First-principles data

HSE06 ΔSCF on r2SCAN+rVV10 geometries run on dried amorphous SiO2, with strained, exposed Si and 1.4 free OH per nm², C atom (in C5H5Mg; bonded to H, 2 C and Mg; one of 5 alike) of reacted MgCp2 (split into C5H5Mg (on O) and C5H5 (on Si)), coverage 0.69 per nm² (remark: not checked against measurements; one small patch, and a learned potential made the glass; the surface is metastable, as it has a lower form; other products may be lower) finished: C 1s core-level shift with respect to C bound to H, 2 C and Mg in gas-phase magnesocene = 0.31 eV